{"formula": "WGe2", "sg": "I4/mmm", "case": "Ga substituting for Ge, 1 in 18", "xc": "optB88-vdW", "mean density of states in a window of roughly ±0.4 eV centred on EF [states/eV per atom]": 0.294}
{"formula": "NbSe₂ (niobium selenide)", "case": "freestanding sheet", "xc": "PBE", "mean density of states in a window of roughly ±0.4 eV centred on EF [states/eV per atom]": 0.535}
{"formula": "NbWS₃Se", "sg": "P3m1", "case": "substitutional As on the S site (AsS) (site 2 of 3), on 1 of 12 sublattice sites", "xc": "optB88-vdW", "remark": "doubtful", "mean density of states in a window of roughly ±0.4 eV centred on EF [states/eV per atom]": 0.501}
{"formula": "Pt₃NiAl₄ intermetallic", "sg": "R3", "case": "substitutional Li on the Ni site (LiNi), on 1 of 4 sublattice sites", "xc": "PBEsol", "mean density of states in a window of roughly ±0.4 eV centred on EF [states/eV per atom]": 0.155}